First-principles data

Al3PSb2 (space group P3m1), uniaxial strain ε = +1.6% along [0001]; DFT-r2SCAN; mean transverse strain: -0.327 %
NbTi5C6 (space group P-3m1), uniaxial strain ε = +3% along [0001]; DFT-r2SCAN; mean transverse strain: -0.560 %
GeSi4C4Sn (space group I-4), uniaxial strain ε = -0.75% along [001]; DFT-r2SCAN; mean transverse strain: 0.205 %
AgZn2InO4 (space group I-42m), uniaxial strain ε = -3% along [110]; DFT-r2SCAN; mean transverse strain: 1.070 %
GaSb (space group R-3m), uniaxial strain ε = +1% along [0001]; DFT-r2SCAN; mean transverse strain: -0.185 %
Na3Ag3Sb2 (space group R-3m), uniaxial strain ε = +2% along [0001]; DFT-HSE06; mean transverse strain: -0.408 %
Pt5GaP (space group P4/mmm), -4.5% uniaxial strain along [110]; DFT-r2SCAN; mean transverse strain: 1.327 %
Pd2Si3 (space group P6_3/mmc), uniaxial strain ε = +1.2% along [0001]; DFT-r2SCAN; mean transverse strain: -0.445 %
MgCdTe2 (space group R3m), -3% uniaxial strain along [0001]; DFT-HSE06; mean transverse strain: 0.858 %
LaRhP (space group I4_1md), uniaxial strain ε = -2.4% along [110]; DFT-r2SCAN; mean transverse strain: 0.798 %
GaAl2N3 (space group P3m1), uniaxial strain ε = -3% along [0001]; DFT-r2SCAN; mean transverse strain: 0.521 %
SiO2 (space group I-42d), uniaxial strain ε = +1% along [110]; DFT-r2SCAN; mean transverse strain: 0.004 %
RbK3Na2As2 (space group P3m1), uniaxial strain ε = -1% along [11-20]; DFT-HSE06; mean transverse strain: 0.274 %
AlB2N2P (space group I-4m2), uniaxial strain ε = +3% along [001]; DFT-r2SCAN; mean transverse strain: -0.716 %
SrRuTeO6 (space group P312), uniaxial strain ε = -2.4% along [0001]; DFT-HSE06; mean transverse strain: 0.373 %
Mg2Zn2S3Se (space group P3m1), uniaxial strain ε = -1% along [11-20]; DFT-r2SCAN; mean transverse strain: 0.312 %
BeZnS2 (space group P-4m2), uniaxial strain ε = -1.5% along [001]; DFT-r2SCAN; mean transverse strain: 0.521 %
CdAs2 (space group I4_122), uniaxial strain ε = -0.75% along [110]; DFT-HSE06; mean transverse strain: 0.135 %
Hf2TaSe4Te2 (space group P3m1), uniaxial strain ε = -0.5% along [1-100]; r2SCAN+D3(BJ); mean transverse strain: 0.102 %
4H-Ag (space group P63/mmc), +1.2% uniaxial strain along [11-20]; DFT-r2SCAN; mean transverse strain: -0.399 %
ZrSnS2Te2 (space group P3m1), +0.75% uniaxial strain along [11-20]; rVV10; mean transverse strain: -0.282 %
ordered Sn0.5Ge0.5 (space group P-6m2), uniaxial strain ε = -1% along [0001]; DFT-r2SCAN; mean transverse strain: 0.153 %
K2HgSiSe4 (space group I-42m), +1.2% uniaxial strain along [001]; DFT-r2SCAN; mean transverse strain: -0.222 %
calcite-type GaBO3 (space group R-3c), -1.6% uniaxial strain along [0001]; DFT-PBEsol; mean transverse strain: 0.307 %